Calculated properties

According to PBEsol, (La, Na) co-doped Ruddlesden-Popper Sr4Ti3O10 (1 La and 1 Na on Sr sites per 2 formula units) (lowest arrangement found, stress-free, space group P1, the ideal Ruddlesden-Popper cell's axes a ≤ b, single domain at 0 K and fixed strain) (remark: the same calculation in r2SCAN+rVV10 missed its lab check; the Ruddlesden-Popper cell can't hold tilts that may lower it; the cell is polar, so this may be a frozen ferroelectric's response) has a dielectric constant along a between fields of ±1 MV/cm of 127, a dielectric polarisation induced along a by a 1 MV cm⁻¹ field in the lower-permittivity sense of 10.99 μC/cm2, an ESD at 1 MV/cm along a (stiffer bias polarity) of 5.00 J/cm³, an a-axis polarisation induced by a field of 1 MV/cm in the more polarisable sense of 11.38 μC/cm2 and an energy storage density at 1 MV/cm along the a axis, in the softer sense of 5.17 J/cm³.

According to r2SCAN+rVV10, pyridine adsorbed on bare α-Al2O3(1-102) (coverage 0.82 per nm², intact) has a surface distortion energy of 0.29 eV, a distortion energy of the adsorbate, E_dist,ads of 0.03 eV, an adsorbate-surface interaction energy E_int at the adsorbed geometry of -2.13 eV and an E_ads,nl (nonlocal dispersion part of the adsorption energy) of -0.35 eV.

According to RPBE on r2SCAN geometries, interstitial Fe diffusion in zirconium mononitride (No. 225) (remark: not checked against measurements) has a migration energy for three-dimensional diffusion of 0.14 eV and a transition-state solution energy of Fe, highest saddle, vs. elemental bulk Fe of 6.42 eV.

At the DD-PBE0 on HSE06 geometries level, the Sb_N defect in wurtzite aluminum nitride (No. 186) (charge -1, spin 1/2, about Cs symmetry, nucleus: Al with 4 N at 1.86 to 1.90 Å, 4.92 Å from the atom with the most spin, mean of 2 alike) shows a N↑ − N↓ in the atom's Voronoi cell of 0.011 electrons.

According to ωB97M-V//ωB97X-D3(BJ), the gas-phase ion-pair formation e⁻ + W(CO)5(PMe3) → W(CO)5⁻ + PMe3⁺ + e⁻ (remark: not checked against measurements) has a thermochemical threshold E_th(0 K) of 7.99 eV.

At the HSE06 on r2SCAN geometries level, a Ga atom (bonded to 4 O at 1.84 to 1.89 Å) in amorphous Ga-Zn oxide (Ga:Zn = 1:2) (defect-free, quenched sample 6) (remark: such values missed their lab check; a learned potential made the glass) shows a nuclear quadrupole coupling constant C_Q of ⁷¹Ga of 17.4 MHz.

According to RPBE on rescaled r2SCAN geometries, the F_i defect in vanadium disilicide (No. 180) (under 1 bar each of HF and H2, if no compound forms) (remark: not checked against measurements) has a common logarithm of the equilibrium F-to-host atom ratio in solid solution at 100 °C of -64.3, a common logarithm of the equilibrium F-to-host atom ratio in solid solution at 400 °C of -37.7 and a common logarithm of the equilibrium F-to-host atom ratio in solid solution at 800 °C of -25.4.

At the rev-vdW-DF2//r2SCAN+rVV10 level, the reaction CH3* + H* → CH4(g) (recombinative desorption) at two neighbouring top atoms (Ga-CH3 and Ga-H) on otherwise H-covered Al0.5Ga0.5N(0001) surface (H on three top atoms in four, 1.02 nm² cell) (remark: not checked against measurements; one random arrangement of the alloy) shows a reaction energy to the separated products of 1.97 eV, a reaction energy with the products still adsorbed of 1.76 eV and a ΔE_des (gaseous product) of 0.21 eV.

According to r2SCAN+rVV10, the band of the Si-C stretch of CH3 bonded to Si (one mode per cell) at the reacting site after the step SiH3CH3(g) → SiH3* + CH3* (at the two atoms of one dimer (bare Si and bare Ge)) on Si(001)-2×1 with all other surface sites capped by H (2.4 nm² cell) (remark: not checked against measurements; the product may have lower forms) has an IR band intensity per simulation cell (electric field along the surface normal) of 3.1 km/mol.

According to r2SCAN, an O atom (bonded to 3 Ga at 1.83 to 2.00 Å) (the lower in coupling of 2 such) in amorphous Ga2O3 (defect-free, quenched sample 7) (remark: such values missed their lab check; a learned potential made the glass; the sign means little, as η is near 1) has a ¹⁷O C_Q of -4.12 MHz and an EFG asymmetry parameter η of 1.

According to G0W0@r2SCAN + r2SCAN relaxation energies, the Ce_Y defect in YAl3N4 (No. 8) (an ordered alloy) (remark: less sure for a partly filled d or f shell; the host's gap may be too narrow; a doubtful quasiparticle; not converged with the cell's size; not checked against measurements) has an ε(+/0) − E_v of 2.58 eV.

According to HSE06-D3(BJ)//r2SCAN+rVV10, the reaction Co* + H(Me2amd)(g) → Co(Me2amd)* + H* (on O) (Me2amd = N,N'-dimethylacetamidinate) at a top Co atom (originally bonded to 5 O) on clean CoO(100) slab (1.42 nm² cell) (remark: not checked against measurements; a state may be metastable) has a reaction energy of the ligand's uptake of -1.26 eV.

At the PBEsol on HSE06 geometries level, La on Hf's site next to Nb on Hf's site in monoclinic HfO2 (P21/c) (charge -1, spin 1/2, about C1 symmetry, nucleus: Nb with 7 O at 1.97 to 2.27 Å, part of the defect and with the most spin) (remark: not checked against measurements) shows a C_Q(⁹³Nb) of -104 MHz.

According to r2SCAN ΔSCF, Ta_Zr-Si_Zr in monoclinic zirconium dioxide (No. 14) (charge +1, atom: Ta with 7 O at 1.95 to 2.24 Å, part of the defect) (remark: such values missed their lab check, which had only other elements; the frozen core may make Ta's shifts 10 to 20% too large) has a ΔE_B(Ta 4f) relative to Ta_Zr (q = +1) of -0.36 eV, a Ta 4f BE shift due to initial-state effects, relative to the Ta-on-Zr defect at q = +1 of -0.37 eV and a final-state screening term in ΔE_B(Ta 4f) relative to Ta_Zr(q = +1) of 0.01 eV.

According to rev-vdW-DF2, the reaction Ru(CH2CHCHCH2)(PhEt)* → Ru(CH2CHCHCH)(PhEt)* + H* on Ru(10-15) precovered with 5.9 NH per nm² (1.69 nm² cell, PhEt: ethylbenzene) (remark: this method missed its lab check on clean surfaces' barriers; the layer rearranges into a higher form than its reference, and a lower one may exist; the search may have missed a lower arrangement of the layer) has a transition-state energy relative to the adsorbed reactant of 0.74 eV and a transition-state energy referenced to the vapor-phase reactant of -2.14 eV.

At the harmonic transition-state theory on optB88-vdW//rev-vdW-DF2 level, the surface reaction Rh(CH2CHCH2)* + H* = Rh* + CH3CHCH2* on the (100) facet of Rh (remark: the same calculation in rev-vdW-DF2 missed its lab check on barriers; the saddle is only one stage's, and another may be higher; DFT didn't follow the whole path) shows a log10 of the forward rate constant in s⁻¹ at 200 °C, per site at unit coverages of 5.2, a log10 of the forward rate constant in s⁻¹ at 300 °C, per site at unit coverages of 6.6, a log10 of the forward rate constant in s⁻¹ at 400 °C, per site at unit coverages of 7.6 and a log10 of the reverse rate constant in s⁻¹ at 300 °C, per site at unit coverages of 9.5.

At the HSE06 level, a Ga vacancy near the Al2O3/In0.5Ga0.5As(110) interface (5.0 Å into the In0.5Ga0.5As from interface 1, the upper (110) face of In0.5Ga0.5As against Al2O3, at a site bonded to 4 As) (remark: one site in one model; a metastable level; not converged with the cell's size; this method missed its lab check; includes rebonding) shows a vertical transition level relative to the valence band maximum of In0.5Ga0.5As, q = -2 → -1 of -0.02 eV, a Franck-Condon relaxation energy in charge state -1 after the vertical transition from -2 of 0.19 eV and a ΔQ (-1/-2) of 22.8 amu^½ Å.

At the ωB97X-D3(BJ) level, the gas-phase insertion ScBr3 + SiF2 → Sc(SiBrF2)Br2 (remark: a species has a lower isomer; the bond is only partly broken in the product) shows a Hirshfeld charge at the Sc center of the product of 0.41 e and a Hirshfeld charge at the Si center of the product of 0.37 e.

At the LAK with a full core hole on r2SCAN geometries level, a hydroxyl's O at interstitial H (charge +1) in amorphous In-Zn oxide (In:Zn = 5:1) (remark: such values missed their lab check; a learned potential made the glass; some sites include a lasting rearrangement of the glass) shows a centre of gravity of the oxygen K-edge absorption spectrum over 528–548 eV, with 1 eV broadening and calibration to the measured peak of ZnO, averaged across 28 sites of 539.21 eV, an O K-edge XANES centroid energy (min. of 28 sites, range 528–548 eV, broadening 1 eV, calibrated to the expt. ZnO peak) of 538.67 eV, a center of gravity of the O K-edge absorption spectrum between 528 and 548 eV (broadened by 1 eV, calibrated against the measured peak of ZnO, highest of 28 sites) of 539.56 eV, a 1σ width of the distribution of O K-edge spectral centroids over 28 absorbing sites of 0.22 eV, an O K-edge XAS centroid (528–548 eV, 1 eV broadening, calibrated to the measured ZnO peak), averaged over the 6 sites bonded to 2 In and 1 Zn of 539.19 eV and an O K-edge XAS centroid (528–548 eV, 1 eV broadening, calibrated to the measured ZnO peak, averaged over the 17 O sites bonded to 3 In) of 539.22 eV.

According to r2SCAN, a Zn atom (bonded to 4 O; 2.00 Å from the defect) at an O vacancy (charge +2; the missing O was bonded to 1 In and 3 Zn; nearest metals Zn at 1.8 Å, Zn at 2.0 Å, Zn at 2.2 Å, In at 2.4 Å and Ga at 3.5 Å) in amorphous In-Ga-Zn oxide (In:Ga:Zn = 1:1:4) (remark: such values missed their lab check; a learned potential made the glass) has a ⁶⁷Zn NQCC (C_Q) of -25.9 MHz and an EFG asymmetry parameter η of 0.75.

At the DD-r2SCAN + one-dimensional multiphonon theory with HSE06 coupling level, vanadium (V, which isn't a vacancy) on Ti's site in anatase TiO2 (I41/amd) (net spin 1 μB at charge +2 and 0 μB at charge +1) (remark: the same atoms are lower as another defect; other routes probably dominate; such values missed their lab check badly, and real capture can be far faster) shows a σ_n (direct multiphonon, 300 K, q = +2) of 1.7e-19 cm².

According to DD-r2SCAN, Sn_Si-S_O in alpha-quartz silicon dioxide (in its lowest form at each charge) (remark: not checked against measurements) has a V_rel (q = 0) of 39.7 Å3, a rate of change of formation energy with (001) in-plane biaxial tensile strain at charge 0 of -165 meV/%, a dE_f/dε for uniaxial stress ∥ [100] (ε > 0 in tension, q = 0, min. over orientations) of -113 meV/% and a strain derivative of the defect formation energy for uniaxial stress along [100] (tensile strain positive), charge state 0, maximum over defect orientations of -16 meV/%.

At the ωB97M-V/SMD//B3LYP-D4 level, hydrolytic cleavage of the titanium–oxygen bond of the TiO2 model compound Ti(OH)3-OTi(OH)3 by H3O⁺ in aqueous acid (4 further explicit waters, etchant at 1 mol/L, hydrolysis) (remark: this method missed its lab check; the metal has fewer neighbors than in many solids, so may react far more easily than its film; the metal may hold too few waters; ωB97M-V's barriers on metals are below measured ones; forms with a further bridge, which can be much lower, were left out) shows a gas-phase electronic contribution to ΔG‡ at 25 °C of 80.8 kJ/mol, a continuum solvation term of the activation Gibbs energy ΔG‡ at 25 °C of -31.6 kJ/mol, a ΔZPE term of the free-energy barrier ΔG‡ at 25 °C of 0.3 kJ/mol, a thermal enthalpy term ΔH‡_therm of the Gibbs energy of activation at 25 °C of -1.8 kJ/mol and a −TΔ‡S (25 °C) of 3.4 kJ/mol.

At the DD-RSH-CAM level, the K_i defect in orthorhombic antimony triselenide shows a shortest K–Se bond length, q = +1 of 3.01 angstrom.

At the HSE06 level, N_O-Ga_In in cubic indium(III) oxide (charge +2, spin 1/2, on the In site with 6 O at a mean 2.19 Å, about C1 symmetry, nucleus: In with 6 O at 2.13 to 2.34 Å, 3.32 Å from the atom with the most spin) (remark: the isotropic part lacks core polarization) shows an A(¹¹⁵In) principal value (smallest in magnitude) of 69.3 MHz, an intermediate-magnitude principal value of the ¹¹⁵In hyperfine tensor of 70.0 MHz and a ¹¹⁵In HFC tensor principal value of greatest magnitude of 92.7 MHz.

According to ωB97M-V//ωB97X-D3(BJ), the gas-phase silylation Pt(CH3)3Cp + SiH4 → Pt(SiH3)(CH3)2Cp + CH4 (remark: not checked against measurements) has a ΔH_rxn at 298 K of -125.4 kJ/mol, a ΔG of reaction at 100 °C and 1 bar of -121.7 kJ/mol, a ΔG of reaction at 200 °C and 1 bar of -120.4 kJ/mol, a ΔG of reaction at 300 °C and 1 bar of -119.1 kJ/mol and a ΔG of reaction at 400 °C and 1 bar of -117.7 kJ/mol.

According to HSE06, interstitial hydrogen in amorphous indium silicon oxide (In:Si = 14:1) (remark: a learned potential made the glass; not checked against measurements; some of its traps are shallow in r2SCAN, and may ionise in a larger cell) has a standard deviation across sites of the energy of a hydroxyl next to two trapped electrons relative to the hydride in charge state -1 of 0.33 eV.

At the harmonic transition-state theory on rev-vdW-DF2 level, the reaction Hf(CH3O)(MeCp)2(NH3)* → Hf(CH3OH)(MeCp)2(NH2)* on Hf/N-terminated HfN(100) (remark: this method missed its lab check on barriers; the path's real top is probably higher; only an estimate, as no saddle converged) shows a log10 of the forward rate coefficient in s⁻¹ at 200 °C of 0.9, a log10 of the forward rate coefficient in s⁻¹ at 300 °C of 2.7, a log10 of the forward rate coefficient in s⁻¹ at 400 °C of 4.1 and a log₁₀ of the backward rate constant k_b (s⁻¹) at 300 °C of 7.2.

According to r2SCAN ΔSCF, an In atom (neighbours O at 2.06, 2.13, 2.16 and 2.20 Å; H at 1.85 Å; nearest metal Zn at 3.10 Å; 1.85 Å from the defect) at an O vacancy holding one H (charge -1; as H on metal; the missing O was bonded to 4 In; nearest metals In at 1.8 Å, In at 1.9 Å, In at 2.1 Å, In at 2.8 Å and Ga at 3.7 Å) in amorphous InGaZnO_x (In/Ga/Zn molar ratio 5/1/3) (remark: not checked against measurements; a learned potential made the glass; it may ionize in a larger cell; metals trap two of the electrons, and in HSE06 such forms are almost never as stable as charge +1; without the cell's charged background, about 0.2 eV higher per unit of positive charge) has an In 3d core-level binding energy shift relative to the In average in the defect-free film of -0.05 eV.

According to rev-vdW-DF2, the elementary step H2(ads) + F(ads) → HF(ads) + H(ads) on Al/Rh-terminated RhAl(110) at a precoverage of 9.9 F nm⁻² (1.01 nm² cell) (remark: not checked against measurements; the surface itself rearranges; it may split as it lands; the layer rearranges into a lower form than its reference; the layer has a lower arrangement that the search missed; the search may have missed a lower arrangement of the layer; may include a further rebuilding of the surface) has an energy change of the surface reaction, each species adsorbed on its own of 0.41 eV.

At the PBEsol level, Li and B co-doped wurtzite ZnO (4.17% and 4.17% of cation sites, respectively) (stress-free, one quasi-random Zn44Li2B2O48 cell, lowest unconstrained path found for polarization reversal in 48 formula units) (remark: not checked against measurements) shows a polarization switching barrier of 55.3 meV per formula unit.

At the LAK on r2SCAN geometries level, a Ga atom (bonded to 4 O; 2.86 Å from the defect) at interstitial H (charge -1; as a hydroxyl; nearest metals Ga at 2.4 Å, Zn at 2.5 Å, Ga at 2.7 Å, Zn at 2.8 Å and Ga at 2.9 Å) in amorphous Ga-Zn oxide (Ga:Zn = 2:1) (remark: such values missed their lab check; a learned potential made the glass; metals trap two of the electrons; includes a lasting rearrangement of the glass) shows a nuclear quadrupole coupling constant C_Q of ⁷¹Ga of 13.2 MHz.